Hf<sub>3</sub>CO<sub>2</sub> in Immm, on the lattice of Hf3CN2 / r2SCAN / calculated bandgap 0.00 eV
SrNiSeO<sub>6</sub> in P312 / HLE16 / calculated bandgap 1.08 eV
HfSnS4 in I-4 / evGW0@PBEsol / calculated bandgap 3.08 eV
α′-Ga<sub>2</sub>S<sub>3</sub> in Cc, -1.2% biaxial strain in the (001) plane / r2SCAN / calculated bandgap 2.34 eV; vs experiment: unstrained Ga2S3 (Cc): band gap 3.2 eV
LiTeF<sub>6</sub> in Fm-3m, on the lattice of AgTeF6 / HSEsol / calculated bandgap 0.00 eV
B2 CoGa in Pm-3m, at 3 GPa / r2SCAN / calculated bandgap 0.00 eV
LaAlWO<sub>6</sub> in P312 / HSE06 / calculated bandgap 4.60 eV
VRh<sub>2</sub>Pt in Ama2 / HSE06 / calculated bandgap 0.00 eV
tetragonal BaO2 in I4/mmm, -1.5% uniaxial strain along [110] / HSE06 / calculated bandgap 3.81 eV
VWRhPd in Pmmm / LDA / calculated bandgap 0.00 eV
Zn<sub>2</sub>CdHgS<sub>3</sub>Se in Pm, +1.2% biaxial strain in the (001) plane / GLLB-SC / calculated bandgap 1.38 eV
cubic SrF<sub>2</sub>, started as Pnma / HSE06 (remark: doubtful: a label or description may not fit the structure that was computed) / calculated bandgap 9.02 eV
BaZn<sub>2</sub>Si in R-3m / HSE06 / calculated bandgap 0.00 eV
Cu<sub>2</sub>AgZn in P4/mmm, on the lattice of Pd2AgZn / HSE03 / calculated bandgap 0.00 eV
NaAg<sub>3</sub>ZrSe<sub>4</sub> in P-43m, -1% biaxial strain in the (111) plane / M08-HX / calculated bandgap 4.34 eV
GaAl<sub>2</sub>PAs<sub>2</sub> in P3m1 / GLLB-SC / calculated bandgap 2.23 eV